We ran r2SCAN+rVV10 on Ca-doped polar orthorhombic ZrO<sub>2</sub> (Pca2₁) with Ca on 3.12% of cation sites and charge-compensating vacancies on 1.56% of O sites ((001) film, in-plane biaxial strain -3%, a single quasi-random Zr<sub>31</sub>CaO<sub>63</sub> configuration) (remark: not checked against measurements) and found that its mean static permittivity (at fixed strain) is 23.2, its static permittivity normal to the film (at fixed strain) is 27.3, its mean optical permittivity is 5.01, its static permittivity along the long axis a (at fixed strain) is 19.4, its static permittivity along b (at fixed strain) is 22.9 and its static permittivity along the polar axis c (at fixed strain) is 27.3.
When B-doped polar orthorhombic HfO<sub>2</sub> (Pca2₁) with B on 12.5% of cation sites and charge-compensating vacancies on 3.12% of O sites (zero external stress, random alloy modelled by one Hf<sub>28</sub>B<sub>4</sub>O<sub>62</sub> SQS) is calculated with r²SCAN, the mean static permittivity (at fixed strain) is 20.5, the static permittivity along the long axis a (at fixed strain) is 17.5, the static permittivity along b (at fixed strain) is 21.0 and the static permittivity along the polar axis c (at fixed strain) is 22.9.
When ZrO<sub>2</sub>, polar orthorhombic Pca21 structure, O sublattice 3.12% vacant with no charge compensation ((111) film under -2% biaxial epitaxial strain, Zr<sub>32</sub>O<sub>62</sub> cell) is calculated with r²SCAN (remark: not checked against measurements), the mean static permittivity (at fixed strain) is 24.5, the static permittivity normal to the film (at fixed strain) is 25.9, the mean optical permittivity is 5.48, the static permittivity along the long axis a (at fixed strain) is 21.2, the static permittivity along b (at fixed strain) is 25.7 and the static permittivity along the polar axis c (at fixed strain) is 26.6.
When a (001)-oriented TiO<sub>2</sub>/HfO<sub>2</sub> superlattice in the rutile structure (P42/mnm, 2:1 cation planes per period, zero-stress geometry, ideal rutile frame with a ≤ b, monodomain, fixed strain, 0 K) is calculated with LDA (remark: the same calculation in r2SCAN+rVV10 missed its lab check; the rutile cell can't hold a distortion that may lower it; functionals give different space groups; undoped rutile TiO2 comes out much too soft), the mean static permittivity is 106, the static permittivity normal to the layers is 90.4, the static permittivity along a is 114, the static permittivity along b is 114 and the static permittivity along c is 90.4.